DFT results

crystal & symmetry & method & result & experiment \\
\hline
cubic K$_2$Sn$_2$O$_3$ & - & r²SCAN & density 4.13 g/cm³; energy above competing phases -54 meV/atom; cohesive energy 3.96 eV/atom & K2Sn2O3 (rhombohedral, R-3m): density 3.98 g/cm³ \\
tetragonal Mg$_6$Hf$_9$N$_{16}$ & I-42m, tetragonal & HSE & density 9.11 g/cm³; energy above competing phases 20 meV/atom & - \\